Computed values

a mean-field microkinetic model on rev-vdW-DF2 (worse than guessing on published processes) gives thermally activated atomic layer deposition of Ni2Si via a NiCl2–Si2H6 pulse sequence on (100)-oriented, nickel-terminated δ-Ni2Si (unit cell with b < a < c) (doses: 10 Pa for 2 s then 100 Pa for 10 s, with 5 s purges) (remark: this model missed its lab check; growth from the precursor alone may be false; some by-products' volatility is assumed; saturation is unsure, as dense layers rebuild the surface; by-products leave only because the model's crowding weakens their binding; unlimited, CVD-like growth from an endless supply of gas, off the film's composition; the amount may depend on the film's assumed reach) a net Ni GPC at 400 °C of 61 atoms/nm² and a net Si GPC at 400 °C of 120 atoms/nm².
a mean-field microkinetic model on rev-vdW-DF2 (worse than guessing on published processes) predicts that thermal ALD of NiSi on Ni/Si-terminated NiSi(111) from Ni(dmap)2, then Si2H6 (doses: 10 Pa for 2 s then 100 Pa for 10 s, with 5 s purges, dmap: 1-dimethylamino-2-propoxide) (remark: this model missed its lab check; the precursor already loosens a ligand as it lands; the model has no sink for the precursor's carbon, so any that stays limits growth; saturation is unsure, as dense layers rebuild the surface; no growth of NiSi, with solid SiO2 favoured; that may be false, as this functional puts deposition too far uphill) has a net Ni GPC at 300 °C of 0.00 atoms/nm² and a net Si GPC at 300 °C of 0.0095 atoms/nm².
a mean-field microkinetic model on RPBE//rev-vdW-DF2 (worse than guessing on published processes) predicts that NiSi2 thermal ALD with alternating NiCl2 and SiH4 pulses, NiCl2 first, on Si-terminated NiSi2(111) (doses: 10 Pa for 2 s then 100 Pa for 10 s, with 5 s purges) (remark: this model missed its lab check; growth from the precursor alone may be false; some by-products' volatility is assumed; saturation is unsure, as dense layers rebuild the surface; no growth of NiSi2; that may be false, as this functional puts deposition too far uphill; not yet steady) has a net Ni GPC at 200 °C of 0.00 atoms/nm², a net Si GPC at 200 °C of 0.00 atoms/nm², a net Ni GPC at 300 °C of 0.0062 atoms/nm², a net Si GPC at 300 °C of 0.00 atoms/nm², a net Ni GPC at 400 °C of 0.013 atoms/nm² and a net Si GPC at 400 °C of 0.00 atoms/nm².